First-principles data

When a (11-20) slab of AgCu3Ni (R3m) (7.8 Å slab) is calculated with r2SCAN+rVV10, the density of states within about 0.2 eV of the Fermi energy is 0.471 states/eV per atom, the DOS spin polarization near E_F is -28.59 % and the largest single-site spin moment (m_max) is 0.757 Bohr magnetons.
We ran r²SCAN on a neutral O vacancy defect (VO) in spinel MnO2 (24 atoms/cell) (remark: not the ground state) and found that its total spin magnetic moment of the cell is 25.92 Bohr magnetons and its largest single-site spin moment (m_max) is 3.065 Bohr magnetons.
We ran vdW-DF on Al2Ga2RuSc3Zn (Amm2) and found that its mean atomic volume is 18.5 Å3/atom.
When a neutral P-on-Al antisite defect (PAl) in AlGa3N2P2 (Amm2) (pure-element reservoirs, 32-atom supercell) is calculated with MS1 (remark: doubtful: it includes the strain energy of another functional's geometry), the E_form is 2.79 eV.
When Li substituting for Si (LiSi) in Co3Si (P6_3/mmc) (16.7% Li-doped) is calculated with PBEsol (remark: doubtful: the cells may be in different spin or electronic states, so their differences needn't come from the stated change), the density of states within about 0.4 eV of the Fermi energy is 1.299 states/eV per atom and the total spin magnetic moment of the cell is 19.44 Bohr magnetons.
We ran PBEsol on neutral H in an interstitial position (H_i) in SiTaV (P-62m) (pure-element reservoirs, 27-atom supercell) and found that its E_form is -0.16 eV.
When IrLiO6Sr3 (R-3c) is calculated with r²SCAN (remark: doubtful: the cells may differ in a second way, such as a distortion that only some of them made, so their differences needn't come from the stated change), the density of states within about 0.4 eV of the Fermi energy is 0.311 states/eV per atom and the DOS spin polarization near E_F is -94.35 %.
When Al2BiO6Y (Cm) is calculated with r²SCAN, the m_e* is 0.55 m0.